CdMg16Sr7P16 (No. 164)
functional: DFT-PBEsol
bulk modulus K: 58 GPa

Cd2PbCl6 (No. 162)
functional: r²SCAN+rVV10
bulk modulus K: 40 GPa